According to r2SCAN+rVV10, melt-quenched amorphous Hf0.47Zr0.4Ti0.13O2 (remark: a learned potential made the glass; this method failed its lab check; its conductivities tend to be low) has a κAF at 100 K of 0.434 W m-1 K-1, a κAF at 150 K of 0.627 W m-1 K-1, a κAF at 200 K of 0.773 W m-1 K-1, a κAF at 250 K of 0.878 W m-1 K-1, a κAF at 400 K of 1.05 W m-1 K-1 and a κAF at 500 K of 1.10 W m-1 K-1.
At the r2SCAN+rVV10 level, melt-quenched amorphous Ge8S31Se61 (remark: a learned potential made the glass; this method failed its lab check; its conductivities tend to be low) shows a κAF at 600 K of 0.130 W m-1 K-1.